Calculated properties

At the r²SCAN level, LiTi5N6 (C2/m) shows a volume of 9.3 Å^3/atom.